Simulation summary

compound & symmetry & case & theory & remark & ¹⁷⁷Hf isotropic hyperfine parameter a_iso [MHz] & b(¹⁷⁷Hf) in A∥ = a + 2b [MHz] \\
\hline
HfO2 & Pca21 & vacancy of O, charge -1, spin 1/2, on the O site with 4 Hf at a mean 2.18 Å, about C1 symmetry, nucleus: Hf with 6 O at 2.08 to 2.40 Å, with the most spin & PBEsol on HSE06 geometries & hardly checked against measurements for such a metal; the electron may be partly the host's own; the orbital term is left out, and may be large; the isotropic part lacks core polarization & -0.72 & 4.86 \\
ZrHfO4 & Pc, #7 & C substitutional on O, polar orthorhombic phase, Hf and Zr in alternate (001) planes, charge +3, spin 1/2, on the O site with 2 Hf and 2 Zr at a mean 2.19 Å, about C1 symmetry, nucleus: Hf with 7 O at 2.03 to 2.25 Å, 3.2 Å from the atom with the most spin & DD-PBE0 on HSE06 geometries & the isotropic part lacks core polarization & 31.3 & 1.95 \\